DFT results

Formula & Symmetry & Case & Functional & Remark & Residual resistivity [μΩ cm] & Residual resistivity per defect concentration [μΩ cm per % of sites] \\
\hline
NiSi2 & Fm-3m, No. 225 & boron atoms randomly occupying silicon lattice sites, concentration 9% on the silicon sublattice, 5.8 per 100 sites overall, frozen ions, orientationally averaged & PBEsol + Kubo-Greenwood & not checked against measurements; over 15% unsure, as the sampled cells differ; the extrapolation to zero broadening is over 20% unsure & 7.5 & 1.3 \\